First-principles data

Crystal, System, Functional, Remark, Result
bare MgO(100), "ordered monolayer of the amine C8H19N (R-NH2 → RNH2*, R = octyl), 3.79 molecules per nm², 1 per cell", rev-vdW-DF2, not checked against measurements, SAM formation energy per molecule vs the unfunctionalized surface and gas-phase precursor (negative if exothermic) -1.19 eV; area-normalized reaction energy with respect to the uncoated substrate and the vapor (negative values favorable) -4.5 eV/nm²
clean tetragonal W2N(001) with the β-Mo2N structure, "ordered monolayer of the amine C6H7N (R-NH2 → RNH2*, R = phenyl), 3.64 molecules/nm², 2 per cell", optB88-vdW on rev-vdW-DF2 geometries, "not checked against measurements; the uncoated surface has a lower, rebuilt form; a ring has leant over, and binds through its carbons", SAM formation energy per molecule vs the unfunctionalized surface and gas-phase precursor (negative if exothermic) -2.01 eV
clean AlN(10-10), "ordered monolayer of the thiol C7H8S (R-SH → RS* + H*, R = benzyl, H* on a surface anion), 3.24 molecules/nm², 1 per cell", rev-vdW-DF2, not checked against measurements, SAM formation energy per molecule vs the unfunctionalized surface and gas-phase precursor (negative if exothermic) -3.40 eV; area-normalized reaction energy with respect to the uncoated substrate and the vapor (negative values favorable) -11.0 eV/nm²
clean Ni(111) single-crystal surface, "ordered monolayer of the phosphonic acid C6H7O3P (R-PO(OH)2 → RPO3* + H2, R = phenyl), 3.85 molecules/nm², 2 per cell", r2SCAN+rVV10 on rev-vdW-DF2 geometries, not checked against measurements, SAM formation energy per molecule vs the unfunctionalized surface and gas-phase precursor (negative if exothermic) -1.75 eV; work function of the unfunctionalized surface 5.01 eV
clean Ta(110) single-crystal surface, "ordered monolayer of the phosphonic acid C18H39O3P (R-PO(OH)2 → RPO3* + H2, R = octadecyl), 3.72 molecules/nm², 2 per cell", r2SCAN+rVV10 on rev-vdW-DF2 geometries, not checked against measurements, SAM formation energy per molecule vs the unfunctionalized surface and gas-phase precursor (negative if exothermic) -5.97 eV; work function of the unfunctionalized surface 5.01 eV
clean Mo(110) single-crystal surface, "ordered monolayer of the carboxylic acid C8H8O2 (R-COOH → RCOO* + ½ H2, R = benzyl), 4.09 molecules/nm², 2 per cell", rev-vdW-DF2, "not checked against measurements; a carboxylate has bent over, and binds through its carbon too", SAM formation energy per molecule vs the unfunctionalized surface and gas-phase precursor (negative if exothermic) -2.70 eV; area-normalized reaction energy with respect to the uncoated substrate and the vapor (negative values favorable) -11.0 eV/nm²
clean Co(0001) single-crystal surface, "ordered monolayer of the phosphonic acid C12H11O3P (R-PO(OH)2 → RPO3H* + ½ H2, R = biphenyl-4-yl), 4.76 molecules/nm², 2 per cell", rev-vdW-DF2, not checked against measurements, SAM formation energy per molecule vs the unfunctionalized surface and gas-phase precursor (negative if exothermic) -2.20 eV; area-normalized reaction energy with respect to the uncoated substrate and the vapor (negative values favorable) -10.5 eV/nm²; work function of the unfunctionalized surface 5.23 eV
bare Au(111), "ordered monolayer of C6H6O (R-OH → RO* + ½ H2, R = phenyl), 3.43 molecules per nm², 1 per cell", BEEF-vdW on rev-vdW-DF2 geometries, not checked against measurements; without the herringbone reconstruction, SAM formation energy per molecule vs the unfunctionalized surface and gas-phase precursor (negative if exothermic) 0.98 eV; work function of the unfunctionalized surface 5.37 eV